Calculations on ZnRu₄Zr₃ (R-3m, #166) with DFT-r2SCAN yield a mean interband ε″ (800–2500 nm) of 38.
With DFT-r2SCAN, we obtain for Ag₃Pt (P-6m2, #187) a mean interband ε″ (800–2500 nm) of 23.
With DFT-r2SCAN, we obtain for Ga₃Rh₂RuSc₃ (P-62m, #189) a mean interband ε″ (800–2500 nm) of 34.
Calculations on Ni₆ZrGe₆ (P6/mmm, #191) with DFT-r2SCAN yield a mean interband ε″ (800–2500 nm) of 25.
With r2SCAN+rVV10, we obtain for Au₂Ba₃P₄ (C2/m, #12) a mean interband ε″ (800–2500 nm) of 13.
With DFT-r2SCAN, we obtain for AlZn₂CaSi (I-4m2, #119) a mean interband ε″ (800–2500 nm) of 18.
With DFT-r2SCAN, we obtain for SnZnAuZr (Pmmm, #47) a mean interband ε″ (800–2500 nm) of 21.
With DFT-r2SCAN, we obtain for RuNbSrAs₂ (I-4m2, #119) a mean interband ε″ (800–2500 nm) of 20.
Calculations on PdCaBaSi₃ (Fmmm, #69) with DFT-r2SCAN yield a mean interband ε″ (800–2500 nm) of 19.
Calculations on Pt₂NiTi (P4/mmm, #123) with DFT-r2SCAN yield a mean interband ε″ (800–2500 nm) of 30.
Calculations on AgPt₂Zr₂ (P4/mbm, #127) with DFT-r2SCAN yield a mean interband ε″ (800–2500 nm) of 33.
Calculations on TiHf₅ (P-62m, #189) with DFT-r2SCAN yield a mean interband ε″ (800–2500 nm) of 34.